Computed values

## RhYB (space group C2/c, monoclinic)
r²SCAN results
mismatch between the occupied Rh d states and those of Cu: 0.32 eV